Crystal  Symmetry  Theory  Self-trapped hole level depth [eV]  Stabilisation energy of the self-trapped hole relative to the delocalised hole [eV]
BaYCl₅  C2/c  r2SCAN meta-GGA  2.48  0.724
TlHP2O7  P21/c  r2SCAN+rVV10  3.27  1.099
Ba₄ZrO₆  R3̄c  r2SCAN meta-GGA  1.37  0.407
Li3AlH6  R-3  r2SCAN meta-GGA  0.90  0.355
MgScAlO₄  R3m  r2SCAN meta-GGA  2.18  0.914
Ba2Sb2O7  P-1  r2SCAN meta-GGA  2.45  1.077
Na₂Al₂Si₃O₁₀·3H₂O  Cc  r2SCAN meta-GGA  2.72  1.104
ordered MgSe₀.₂S₀.₈  I4/mmm  r2SCAN meta-GGA  0.61  0.03